Simulation summary

According to r2SCAN meta-GGA, substitutional P on the Si site with added H near the Si4O5N2/Si(001) interface (7.7 Å into the Si from interface 1) (remark: one site in one model; this method missed its lab check) has a Si–H interatomic distance, q = 0 of 1.589 angstrom, an ω_e of the Si-H stretch, charge state 0 of 1508 cm⁻¹, a Si-H stretching-mode wavenumber including anharmonicity, charge state 0 of 1382 cm⁻¹, a harmonic Si-D stretch wavenumber at charge state 0 of 1085 cm⁻¹ and an anharmonic fundamental Si–²H stretch wavenumber, charge state 0 of 1018 cm⁻¹. At the r2SCAN meta-GGA level, a Si vacancy containing 2 H atoms close to the interface between HfO2 and the underlying Si(001) (3.1 Å into the Si from interface 1, the upper (001) face of Si against HfO2) (remark: one site in one model; this method missed its lab check) shows a Si–H interatomic distance, q = 0 of 1.492 angstrom, an ω_e of the Si-H stretch, charge state 0 of 2141 cm⁻¹, a Si-H stretching-mode wavenumber including anharmonicity, charge state 0 of 2049 cm⁻¹, a harmonic Si-D stretch wavenumber at charge state 0 of 1540 cm⁻¹ and an anharmonic fundamental Si–²H stretch wavenumber, charge state 0 of 1493 cm⁻¹. According to r2SCAN meta-GGA, P on Si's site with added H near the interface of HfO2/SiO2 on Si(001) (2.1 Å into the Si from interface 1, the upper (001) face of Si against SiO2) (remark: one site in one model; this method missed its lab check) has a Si–H interatomic distance, q = 0 of 1.482 angstrom, an ω_e of the Si-H stretch, charge state 0 of 2226 cm⁻¹, a Si-H stretching-mode wavenumber including anharmonicity, charge state 0 of 2162 cm⁻¹, a harmonic Si-D stretch wavenumber at charge state 0 of 1601 cm⁻¹ and an anharmonic fundamental Si–²H stretch wavenumber, charge state 0 of 1568 cm⁻¹.